| crystal | symmetry | case | method | remark | result |
|---|---|---|---|---|---|
| Hf3CoO | Cmcm | - | r2SCAN | - | mean density of states in a window of roughly ±0.2 eV centred on E_F 0.455 states/eV per atom |
| ReMoPAs₃ | Cm | - | PET-OMat-S (machine-learned potential) | - | E_form -0.15 eV/atom |
| Hf₃Si₂GeN₈ | Cm | under 10 GPa | HSE06 | doubtful | m_h* (harmonic average over directions) 0.801 m_e |
| SrPbMgH₆ | P3m1 | - | mBJ | - | median optical transition energy 5.483 eV |
| C₃H₆Cl₆Si₃ | P1̄ | under 1 GPa | r²SCAN+D3(BJ) | without LO-TO splitting | highest-frequency Γ mode without LO–TO splitting 3119 1/cm |
| ZnMoN₂ | P6₃mc | - | PET-OMAD-S (machine-learned potential) | - | atomic volume 10.4 Å^3/atom |
| Y2NiZnO6 | R-3 | - | mTASK | - | calculated VBM–CBM gap 1.83 eV |
| Ti₃Pt₃GeSi₂ | Imm2 | - | TPSS | - | atomic volume 17.1 Å^3/atom |